Computed values

Ge_Al in CaAl2B2O7 (R32) (sublattice concentration 1/8) was studied in r²SCAN (remark: doubtful: the cell isn't fully relaxed), where its net spin moment of the cell equals 1 μB and its largest spin moment on one atom equals 0.172 μB.

Ta4AuC3 (P6_3/mmc) was studied in HSE, where its density of states within about 0.4 eV of the Fermi level equals 0.325 states/eV per atom.

Rh5CuAl6 (001) (Immm) (19.1 Å slab) was studied in rev-vdW-DF2, where its density of states within about 0.2 eV of the Fermi level equals 0.338 states/eV per atom.

Within r2SCAN+rVV10, Cr5Fe3 (Cmmm) is found to have a net moment of 0.86 μB per atom.

Neutral V_Hf in HfZr2N (Immm) (36-atom simulation cell) was studied in HSE, where its density of states within about 0.4 eV of the Fermi level equals 0.474 states/eV per atom.

A neutral Ir vacancy in HfIrGe (Pnma) (24-atom cell, from the pure elements) was studied in r²SCAN, where its defect formation energy equals 1.99 eV.

Within OFR2, Np2Pt2In (P4/mbm) is found to have a density of states within about 0.2 eV of the Fermi level of 1.332 states/eV per atom, a spin polarisation near the Fermi level of 50.28 % and a largest spin moment on one atom of 3.407 μB.

Within HSE, a neutral Zn vacancy (5-fold site) in Sr3YZn4 (P4/mmm) (32-atom cell) is found to have a density of states within about 0.4 eV of the Fermi level of 0.611 states/eV per atom.

Within HSE, neutral Al_In (next to 4 P) in In3AlP3Sb (Pm) (32-atom simulation cell) is found to have a calculated widest gap near the Fermi level of 0.528 eV and a calculated gap between filled and empty levels of 0.528 eV.

Sr2Pt2InSn3 (010) (Cm) (4.4 Å slab) was studied in r²SCAN, where its mean distance to the nearest neighbour equals 2.813 Å, its distance between the film's outermost nuclei equals 2.695 Å and its shortest distance between two atoms equals 2.698 Å.

Within PET-OMat-S (machine-learned potential), NiAgCu2 (R-3m) is found to have a volume of 13.1 Å³ per atom.

Li2SnF6 (P42/mnm) was studied in HSE, where its lattice constant a equals 4.732 Å, its lattice constant c equals 9.199 Å, its density equals 3.976 g/cm³, its mean distance to the nearest neighbour equals 1.984 Å and its shortest distance between two atoms equals 1.975 Å.